First-principles data

When SnY2Cl8 (space group C2/m, monoclinic) is calculated with r2SCAN+rVV10 shifted to the HSE06 gap, the refractive index at long wavelengths is 1.99, the electronic permittivity is 3.96, the refractive index at 589 nm is 2.05, the birefringence at long wavelengths is 0.143, the birefringence at 589 nm is 0.160 and the Abbe number is 22.
We ran r2SCAN+U on Ba2CrZrO6 (space group I4/mmm) and found that its bulk over shear modulus is 1.59, its longitudinal sound speed is 7.00 km/s, its transverse sound speed is 4.10 km/s, its mean sound speed is 4.54 km/s, its Debye temperature is 570 K and its minimum lattice thermal conductivity is 1.5 W/(m K).